Computed values

Ga4TeSeS2 (space group P3m1), Sb substituting for Te, 1 in 4; r2SCAN+D4 (remark: doubtful: it includes the strain energy of another functional's geometry); substitution energy 1.02 eV